First-principles data

| Compound | Space group | Case | Method | Remark | Result |
|---|---|---|---|---|---|
| atomic F adsorbed on Co(0001), with a full layer of H in fcc hollows | - | coverage 1.19 per nm² | RPBE | at best metastable, as a reacted form is lower in r2SCAN+rVV10 | shortest bond from adsorbate F to surface Co 2.13 Å |
| Y-doped layered hexagonal GaN (8.33% of cation sites, layers held flat) | - | +1% biaxial strain relative to the wurtzite phase's (0001) plane, one Ga44Y4N48 SQS cell | PBEsol | not checked against measurements | energy relative to the wurtzite film 436.2 meV per formula unit |
| HCHO adsorbate on γ-phase TiAl(110) with Al termination | - | - | rev-vdW-DF2 | - | shortest bond from adsorbate C to surface Al 2.05 Å; shortest bond from adsorbate O to surface Al 1.92 Å; shortest bond from adsorbate O to surface Ti 2.11 Å; C-H bond length within the adsorbate 1.10 Å; C-O bond length within the adsorbate 1.49 Å |
| a 4-atom Au cluster on bare TiN(100) | - | lowest flat-lying form | r2SCAN+rVV10 | - | shortest Au-Au distance within the cluster 2.59 Å; shortest distance to a surface Ti atom 2.66 Å; net Bader charge on the cluster -1.32 e; net Hirshfeld spin moment on the cluster 0.0 μB; adhesion energy against the free cluster frozen in this shape (positive if bound) 6.74 eV |
| [HfCl(OH)4(H2O)]- (solvent: water) | - | octahedral coordination, spin singlet | B3LYP-D4/C-PCM with no outer waters | - | bond length from Hf to Cl 2.647 Å; shortest bond length from Hf to hydroxide 2.022 Å; longest bond length from Hf to hydroxide 2.060 Å; bond length from Hf to water 2.377 Å |
| F interstitial in low-density amorphous InGaZnO4 (4.75 g/cm³) | - | fluoride site in the -1 state, F bound to 2 In (2.17, 2.25 Å), EF at the CB edge, ref. ½F2 | HSE06 | a learned potential made the glass; not checked against measurements; one site in one model | formation energy (charge -1) -3.27 eV |
| 0.25 ML O(hcp)-(2×2)/Ru(0001) + 11.9 F(ads) per nm² | - | reaction HF(g) → F(surface) + 1/2 H2(g), surface unit cell of 1.01 nm² | rev-vdW-DF2//r2SCAN+rVV10 | r2SCAN+rVV10 missed its lab check; a rebuilt layer, which a real surface needn't reach | mean reaction energy (from zero up to this coverage) 0.14 eV |
| amorphous hydrogenated silicon nitride (SiN:H) with 20 atomic percent hydrogen (simulation cell Si44N62H26) | - | reaction Si-H + H2S → Si-SH + H2 of one molecule with one Si-H bond, at the bond site of the lowest-energy saddle point identified | PBE0-D3(BJ) on r2SCAN+rVV10 geometries | barely checked against measurements; the glass is a bond-switching model; probably about 0.2 eV too low, to judge by coupled cluster on molecules | activation barrier (from the molecule's lowest state beside the bond) 1.82 eV |
| hexagonal NbSi2 | P6222 | cobalt replacing niobium | PBEsol + defect scattering theory | not checked against measurements; it's magnetic in only some functionals | residual resistivity in the dilute limit (averaged over directions) 84.1 μΩ cm per at.% |
| bare Si(001)-(2×1) surface, biaxial strain −3.0% | - | reaction N (adatom) + Si (top layer) → N (top layer) + Si (adatom) (an adatom's exchange into the top layer), surface cell area 2.22 nm² | transition-state theory on RPBE//r2SCAN+rVV10 | not checked against measurements | log10 of the rate constant of crossing the barrier in s⁻¹ (400 °C) 6.6; log10 of the rate constant of crossing the barrier in s⁻¹ (600 °C) 8.0; log10 of the rate constant of crossing the barrier in s⁻¹ (800 °C) 8.9; log10 of the rate constant of crossing the barrier in s⁻¹ (1000 °C) 9.6 |
| decomposition of Al(CH3CH(CH2)CH3)2* to Al(CH3CH(CH2)CH3)* and CH3CH(CH2)CH3* on the Al/Sc-terminated (111) surface of Al3Sc | - | - | harmonic transition-state theory on RPBE//rev-vdW-DF2 | - | log10 of the forward rate constant in s⁻¹ (200 °C) 4.5; log10 of the forward rate constant in s⁻¹ (300 °C) 6.0; log10 of the forward rate constant in s⁻¹ (400 °C) 7.1; log10 of the backward rate constant in s⁻¹ (300 °C, per site at unit coverages) 7.2 |
| yttrium aluminum garnet (Al5Y3O12) | - | titanium interstitial | r2SCAN | this charge state isn't settled | distance from the Ti atom to its nearest neighbour, O (charge -2) 2.12 Å |
| bare (110) face of RuAl | - | surface Ru atom (bonded to 6 Al and 4 Ru, and to N of the adsorbate; 0.2 Å above the adsorbate-free surface's top heavy atom; one of 2 alike) beside intact adsorbed NH2, surface coverage 1.00 nm⁻² | r2SCAN ΔSCF on r2SCAN+rVV10 geometries | its lab check passed, but had no case like this; its calibration, in a metal, may not carry over | core-level Ru 3d5/2 binding energy (from the Fermi level, calibrated to one measured line) 279.06 eV |
| gaseous Sn(OH)2 | - | name: dihydroxotin | ωB97X-D3(BJ) | - | zero-point energy 0.716 eV; lowest harmonic wavenumber 198 cm-1; highest harmonic wavenumber 3902 cm-1 |
| cubic Ag | Fm-3m | cleavage through a sheet of Ge on Ag sites in the (111) plane, 3.42 Ge atoms/nm² (1 per 4 primitive surface cells), charge-neutral supercell, cleaved between atomic layers 2.37 Å apart | RPBE on rescaled r2SCAN geometries | the same calculation in r2SCAN missed its lab check | change in the relaxed work of separation per Ge atom (its segregation energy from the crystal to the new surface, negative if it embrittles) -0.21 eV; relative change in the relaxed work of separation (from the pure crystal's) -9.5 % |
| wurtzite ZnO with Mg on 16.7% of the cation sites | - | (0001) film at -3% biaxial strain, one quasi-random Zn40Mg8O48 cell | r2SCAN+rVV10 | - | effective coordination number of Zn 4.0; mean bond length of Zn 1.950 Å; effective coordination number of Mg 4.0; mean bond length of Mg 1.937 Å; effective coordination number of O 4.0; mean bond length of O 1.948 Å |
| P42/nmc-phase ZrO2 with 6.25% Y and 3.12% Ce cation substitution, compensated by vacancies on 1.56% of the O sites | - | unstressed, disorder represented by a single Zr29Y2CeO63 quasirandom cell | r2SCAN+rVV10 | not checked against measurements | Hill bulk modulus 194 GPa; Hill shear modulus 65 GPa |
| hexagonal Cu2La | P6/mmm | - | PBEsol | not checked against measurements | electron-phonon coupling constant λ 0.415; transport electron-phonon coupling constant λ_tr (along a) 0.406; transport electron-phonon coupling constant λ_tr (along c) 0.420; logarithmic average phonon energy ω_log 9.47 meV |
| reaction NH* + O* → OH* + N* on Si-terminated C49-TiSi2(021) (axes a < c < b) | - | - | rev-vdW-DF2 | the barrier may be too low, as DFT didn't follow the whole path | N-H distance in the transition state (breaking bond) 1.45 Å; H-O distance in the transition state (forming bond) 1.11 Å; magnitude of the transition state's imaginary frequency (rigid slab) 614 cm-1; net Bader charge on the adsorbate in the transition state -2.55 e; zero-point correction to the forward barrier -0.11 eV |
| hydroxylated m-ZrO2(-111) with 4.5 bridging OH/nm² | - | inhibitor layer of 3-hexyne (bound by hexyne + H* → C6H11*), 1.33 nm² surface unit cell | optB88-vdW//r2SCAN+rVV10 | r2SCAN+rVV10 missed its lab check on layers' densities and losses; sensitive to the site; this layer may not form | reaction energy per added molecule (from 0 to 0.8 per nm²) -1.91 eV; reaction energy per added molecule (from 0.8 to 1.5 per nm²) -2.05 eV; reaction energy per added molecule (from 1.5 to 2.3 per nm²) -1.90 eV; reaction energy per added molecule (from 2.3 to 3 per nm²) -1.96 eV; reaction energy per added molecule (from 3 to 3.8 per nm²) -1.12 eV |
| gaseous WOCl4(OH2)⁻ | - | doublet, anion of: aquatetrachlorooxotungsten | ωB97X-D3(BJ) | - | smallest Cl-W-O angle 76 degrees; largest Cl-W-O angle 102 degrees; O-W-O angle 175 degrees |
| gas-phase dissociative ionization e⁻ + GaCl(OiPr) → Ga(OiPr)⁺ + Cl + 2 e⁻ | - | - | B2GP-PLYP-D3(BJ)//ωB97X-D3(BJ) | not checked against measurements | thermochemical threshold energy at 0 K 11.00 eV |
| gas-phase dissociative ionization e⁻ + Ru(Me-amd)2 → Ru(Me-amd)⁺ + Me-amd + 2 e⁻ | - | Me-amd: N,N'-dimethylacetamidinato | B2GP-PLYP-D3(BJ)//ωB97X-D3(BJ) | not checked against measurements | thermochemical threshold energy at 0 K 10.41 eV |
| methylated amorphous SiO2 with 2.8 × 10¹⁴ Si-CH3/cm² and 1.4 × 10¹⁴ OH/cm² (SiOCH model) | - | reaction [C7H5O2]* + Ru(EtCp)2 → EtCp* + [C7H5O2]Ru(EtCp) (Ru(EtCp)2 = bis(ethylcyclopentadienyl)ruthenium) at a full inhibitor layer of benzoic acid (bound by PhCOOH + OH* → C7H5O2* + H2O; 0.7 per nm²), 1.45 nm² surface unit cell | HSE06-D3(BJ)//r2SCAN+rVV10 | not checked against measurements; one patch of a glass that a learned potential made; the slab may have a lower form | reaction energy (from the separated reactants to the separated products) 2.85 eV |
| oxygen vacancy (V_O) in a-Ga2O3 | - | site-averaged | r2SCAN | a learned potential made the glass; not checked against measurements | lowest single-hop barrier (charge +2, the vacancy moves) 0.57 eV |
| gaseous MnCl3 | - | name: manganese trichloride | ωB97M-V//ωB97X-D3(BJ) | - | Cl 3p share of the extra electron's orbital in the relaxed anion 65 %; Mn 3d share of the extra electron's orbital in the relaxed anion 34 %; root-mean-square radius of the extra electron's orbital in the relaxed anion 2.1 Å |
| Si | - | scandium interstitial, charge +2, spin 1/2, about C3v symmetry, nucleus: Si with 4 Si at 2.34 to 2.48 Å and 1 Sc at 2.83 Å, 2.83 Å from the atom with the most spin, mean of 3 alike | DD-PBE0 on HSE06 geometries | - | net spin on the atom (in its Voronoi cell) 0.064 electrons |
| gaseous ICl2 | - | name: iodine dichloride | ωB97M-V//ωB97X-D3(BJ) | spin-contaminated | Cl 3p share of the orbital emptied by vertical ionization 50 %; I 5p share of the orbital emptied by vertical ionization 46 %; root-mean-square radius of the orbital emptied by vertical ionization 2.1 Å |
| the reaction SiCl3N(CH3)2* → N(CH3)2* + SiCl3* on Ni/Si-terminated NiSi(111) | - | - | RPBE//rev-vdW-DF2 | not checked against measurements | reaction energy (each species adsorbed separately) -1.31 eV |
| regular Si-O bond near the interface of orthorhombic Hf0.5Zr0.5O2(100) on amorphous SiO2 | - | 0.6 Å into the amorphous SiO2 from interface 1, total charge 0, reaction: among the atoms of Si-O + HF, a step that breaks Hf-O, Hf-O, Si-O, Si-F and O-H and forms Hf-O, Hf-O, Si-F, Si-O and O-H | HISS | one path at one site in one model; a more direct path may be much lower; may include a change elsewhere in the stack; more than one step, with one saddle converged; not checked against measurements | forward barrier 2.27 eV; reverse barrier 0.19 eV |
| Cu(111) (clean surface) | - | ordered monolayer of the carboxylic acid C11H5F17O2 (R-COOH → RCOO* + ½ H2, R = 1H,1H,2H,2H-perfluorodecyl), coverage 3.04 molecules nm⁻², 1 per surface cell | rev-vdW-DF2 | this kind of calculation missed its lab check; such changes were mostly too negative | change in work function on coating 0.87 eV |
| reaction Co(CH3C(CH2)CH3)(tmeda)Cl* → Co(tmeda)Cl* + CH3C(CH2)CH3* on Al/Co-terminated CoAl(110) | - | tmeda: tetramethylethylenediamine | rev-vdW-DF2 | this method missed its lab check; a bond is so stretched that an adsorbate may be little more than its pieces; the barrier may be far too high, as the path may not begin at the reactant's lowest pose; no saddle, as the path falls straight to the products; further bonds break past the saddle | energy of the proposed path's top above the adsorbed reactant 0.32 eV |